Ir(111) with one fcc-bound O atom per four top-layer Ir atoms (2×2 periodicity), surface Ir atom (bonded to O and 9 Ir, and to N of the adsorbate; 1.1 Å below the adsorbate-free surface's top heavy atom; one of 2 alike) beside intact adsorbed NH, surface coverage 0.98 nm⁻² by RPBE ΔSCF on r2SCAN+rVV10 geometries -> EB(Ir 4f7/2) (EF = 0, calibrated to one experimental line) 61.03 eV, Ir 4f7/2 binding energy shift relative to the substrate peak 0.22 eV